Simulation summary

compound, system, functional, remark, result
surface reaction cyclo[C(CH₃)CH₂CH₂CH₂CH₂](ads) → cyclo[C(CH₃)CH₂CH₂CH₂CH](ads) + H(ads) on Rh(111), -, harmonic transition-state theory on optB88-vdW//rev-vdW-DF2, the same calculation in rev-vdW-DF2 missed its lab check on barriers, "log10 of the forward rate constant in s⁻¹ (200 °C) 10.5; log10 of the forward rate constant in s⁻¹ (300 °C) 10.9; log10 of the forward rate constant in s⁻¹ (400 °C) 11.2; log10 of the backward rate constant in s⁻¹ (300 °C, per site at unit coverages) 6.1"
"F atom transfer from adsorbed CH₃F to the Si-terminated CoSi₂(111) surface, leaving CH₃*", -, harmonic transition-state theory on rev-vdW-DF2, "this method missed its lab check on barriers; only an estimate, as no saddle converged", "log10 of the forward rate constant in s⁻¹ (200 °C) 8.7; log10 of the forward rate constant in s⁻¹ (300 °C) 9.4; log10 of the forward rate constant in s⁻¹ (400 °C) 10.0; log10 of the backward rate constant in s⁻¹ (300 °C, per site at unit coverages) -5.6; log10 of the reaction probability per collision from the gas (300 °C) -3.0"
surface reaction Mo(CH₂CHCH₂)(ads) + O(ads) → Mo(CH₂CCH₂)(ads) + OH(ads) on Mo(321), -, harmonic transition-state theory on RPBE//rev-vdW-DF2, -, "log10 of the forward rate constant in s⁻¹ (200 °C, per site at unit coverages) -3.1; log10 of the forward rate constant in s⁻¹ (300 °C, per site at unit coverages) -0.3; log10 of the forward rate constant in s⁻¹ (400 °C, per site at unit coverages) 1.7; log10 of the backward rate constant in s⁻¹ (300 °C, per site at unit coverages) 4.6"
surface reaction CHCHCHCHCHC(a) → CHCHCHC(a) + C₂H₂(a) over Al-terminated TiAl(110) (γ phase), -, harmonic transition-state theory on rev-vdW-DF2, this method missed its lab check on barriers, "log10 of the forward rate constant in s⁻¹ (200 °C) 3.7; log10 of the forward rate constant in s⁻¹ (300 °C) 5.5; log10 of the forward rate constant in s⁻¹ (400 °C) 6.7; log10 of the backward rate constant in s⁻¹ (300 °C, per site at unit coverages) -1.2"
the reaction CH3O* → HCHO* + H* on Si-terminated NiSi2(111), -, harmonic transition-state theory on RPBE//rev-vdW-DF2, "the barrier may be too low, as DFT didn't follow the whole path", "log10 of the forward rate constant in s⁻¹ (200 °C) -5.6; log10 of the forward rate constant in s⁻¹ (300 °C) -2.5; log10 of the forward rate constant in s⁻¹ (400 °C) -0.2; log10 of the backward rate constant in s⁻¹ (300 °C, per site at unit coverages) 4.8"
dissociation step H₂(a) → 2 H(a) over Ir(111) with an adlayer of 7.8 CH per nm², 1.03 nm² cell, harmonic transition-state theory on r2SCAN+rVV10//rev-vdW-DF2, "the same calculation in rev-vdW-DF2 missed its lab check on clean surfaces' barriers; a stray imaginary mode, so a lower structure may lie near; the saddle is mainly another motion than the bond's breaking", "log10 of the forward rate constant in s⁻¹ (200 °C) 9.5; log10 of the forward rate constant in s⁻¹ (300 °C) 9.9; log10 of the forward rate constant in s⁻¹ (400 °C) 10.2; log10 of the backward rate constant in s⁻¹ (300 °C, per site at unit coverages) 6.0; log10 of the reaction probability per collision from the gas (300 °C, if the layer doesn't block it) -1.4"
the reaction cyclo[C(CH2CH3)(O)CCCHCH]* + O* → cyclo[C(CH2CH3)(O)CCCCH]* + OH* on Ru(10-15), -, harmonic transition-state theory on r2SCAN+rVV10//rev-vdW-DF2, the same calculation in rev-vdW-DF2 missed its lab check on barriers, "log10 of the forward rate constant in s⁻¹ (200 °C, per site at unit coverages) -5.2; log10 of the forward rate constant in s⁻¹ (300 °C, per site at unit coverages) -1.9; log10 of the forward rate constant in s⁻¹ (400 °C, per site at unit coverages) 0.4; log10 of the backward rate constant in s⁻¹ (300 °C, per site at unit coverages) 1.0"
surface reaction CH₃CCH₂(ads) + O(ads) → CH₃CCH(ads) + OH(ads) on W(110), -, harmonic transition-state theory on RPBE//rev-vdW-DF2, "a lower path, on which other bonds change too, may exist", "log10 of the forward rate constant in s⁻¹ (200 °C, per site at unit coverages) 0.1; log10 of the forward rate constant in s⁻¹ (300 °C, per site at unit coverages) 2.4; log10 of the forward rate constant in s⁻¹ (400 °C, per site at unit coverages) 4.0; log10 of the backward rate constant in s⁻¹ (300 °C, per site at unit coverages) 1.2"